* the gas-phase reaction [Li(OMe)]2 → 2 Li(OMe): CCSD(T)//PBE0-D3(BJ) (remark: not checked against measurements) reaction enthalpy for dissociation at 298 K 239.8 kJ mol⁻¹
* amorphous InGaZnO4, In atom (with a share of the trapped electrons; neighbours O at 2.14, 2.17, 2.19, 2.21 and 2.24 Å; nearest metal Ga at 2.74 Å; 4.63 Å from the defect) at interstitial H (charge -1; as a hydroxyl; nearest metals Ga at 2.5 Å, Ga at 2.7 Å, In at 2.8 Å, Ga at 3.2 Å and Zn at 3.2 Å): r2SCAN (remark: such values missed their lab check, which had only other elements; a learned potential made the glass; it may ionize in a larger cell; metals trap two of the electrons, and in HSE06 such forms are almost never as stable as charge +1; includes a lasting rearrangement of the glass) C_Q(¹¹⁵In) 165 MHz, EFG tensor asymmetry 0.71
* SiH4 on Si(110) whose top Si atoms each carry one H, undissociated, 0.80 molecules/nm²: RPA@PBEsol//r2SCAN+rVV10 (remark: not checked against measurements) adsorbate binding energy E_b (more negative = stronger binding) -0.11 eV
* the reaction Ir(EtCp)(cod)* → Ir(cod)* + (EtCp)* on Si-terminated IrSi(011) (axes b < a < c), cod: 1,5-cyclooctadiene: harmonic transition-state theory on RPBE//rev-vdW-DF2 (remark: the barrier may be far too high, as the path may not begin at the reactant's lowest pose; DFT didn't follow the whole path; the reactant is unbound in this method, so this means little) log10(k_f/s⁻¹) at 200 °C -2.4, log10(k_f/s⁻¹) at 300 °C 0.2, log10(k_f/s⁻¹) at 400 °C 2.0
* IrO2(110) at zero adsorbate coverage, etch step Cl2(g) → 2 Cl (each on 1 Ir) (Cl2 breaking its Cl-Cl bond), 1.20 nm² surface cell: rev-vdW-DF2//r2SCAN+rVV10 (remark: not checked against measurements; its electronic state is in doubt) energy change from the separated reactants to the product -3.80 eV
* amorphous In-Ga-Zn oxide (In:Ga:Zn = 1:1:4), O atom (bonded to 2 Ga and 1 Zn; 2.81 Å from the defect) at interstitial H (charge -1; as H on metal; nearest metals Ga at 1.5 Å, In at 2.3 Å, Zn at 2.5 Å, Zn at 2.5 Å and Zn at 3.1 Å): r2SCAN (remark: not checked against measurements; a learned potential made the glass; usually not the lowest form at this charge; includes a lasting rearrangement of the glass; without the cell's charged background, about 0.2 eV higher per unit of positive charge; with the core hole its sign may differ) initial-state O 1s core-level shift (CLS) from the mean O binding energy in the defect-free film 0.02 eV, initial-state chemical shift of the O 1s XPS binding energy from the same atom's defect-free value 0.17 eV
* MoO2Cl* → MoOCl* + O* on the Mo/Si-terminated (110) surface of tetragonal MoSi2: rev-vdW-DF2 (remark: this method missed its lab check) activation energy from the adsorbed reactant 0.24 eV
* amorphous In-Ga oxide (In:Ga = 3:1), Ga atom (bonded to 5 O; 3.83 Å from the defect) at an O vacancy (charge 0; the missing O was bonded to 3 In and 1 Ga; nearest metals Ga at 1.6 Å, In at 1.9 Å, In at 2.4 Å, In at 2.5 Å and In at 3.7 Å): LAK on r2SCAN geometries (remark: such values missed their lab check; a learned potential made the glass) ⁷¹Ga quadrupolar coupling constant C_Q 13.7 MHz
* interstitial H in amorphous In-Ga-O with an In/Ga atomic ratio of 2/1, 180-atom supercell, sample 7, E_F at the CBM, referenced to ½H2: r2SCAN (remark: a learned potential made the glass; not checked against measurements) formation energy of the most favorable site in the +1 charge state -1.51 eV, most-stable-site formation energy (charge -1, only hydridic H counted at -1) 1.17 eV, defect formation energy at the lowest-energy site (q = -1, OH beside two trapped electrons) 0.73 eV
* Ni5Al3 [Cmmm], Ni_{Al}, the 4j Al site, with the a axis shorter than b: RPBE + defect scattering theory (remark: not checked against measurements) Tr(Δρ_0)/(3c) (c → 0) 10.1 μΩ cm per at.%
* Sn solute atom in the Σ7 (321)/[-111] symmetric tilt GB in face-centred cubic Au, Au-site substitution, d = 0.6 Å from the GB plane, GB area per solute 0.95 nm²: r2SCAN (remark: this method missed its lab check) impurity segregation energy with respect to the substitutional position in bulk Au (negative = attractive) -0.46 eV
* amorphous SiO2 surface carrying 4.1 × 10¹⁴ OH/cm², band of the antisymmetric C-H stretch of CH3 bonded to N (the lower in wavenumber of 2 such; one mode per cell) at the reacting site after the step O-H* + SiMe2(NMe2)2 → O-SiMe(NMe2)2* + CH4, cell area 1.5 nm²: r2SCAN+rVV10 (remark: not checked against measurements; one small patch, and a learned potential made the glass; the product may have lower forms) IR intensity per cell from the dynamic dipole normal to the surface 0.8 km/mol
* gas-phase reaction TaF5 → TaF4 + F: a collision-limit estimate on CCSD(T)//PBE0-D3(BJ) (remark: not checked against measurements) log10 of an upper bound on the high-pressure rate constant in s⁻¹ at 200 °C -46.7, log10 of an upper bound on the high-pressure rate constant in s⁻¹ at 300 °C -35.4, log10 of an upper bound on the high-pressure rate constant in s⁻¹ at 400 °C -27.5
* Σ31 (51-60)[0001] symmetric tilt grain boundary in hcp Ru: PBEsol (remark: the same calculation in r2SCAN missed its lab check; a lower structure may exist) grain-boundary energy, γ_GB 2.091 J m⁻²
* an isolated pair of neutral Ti and Nb atoms, lowest electronic state found, relative to the separate atoms: scalar-relativistic PBE0 (remark: not checked against measurements) pair interaction energy at an interatomic distance of 2 Å -2.102 eV
* Al-doped polar orthorhombic HfO2 (Pca2₁) with Al on 6.25% of cation sites and charge-compensating vacancies on 1.56% of O sites, mechanically free, single Hf30Al2O63 SQS, monodomain, long axis as 1, polarization as 3, sign of P taken from the fluorite reference: r2SCAN (remark: not checked against measurements) elastic stiffness C11 320 GPa, elastic stiffness C22 397 GPa, elastic stiffness C33 407 GPa, elastic stiffness C23 133 GPa, elastic stiffness C13 93 GPa, elastic stiffness C12 123 GPa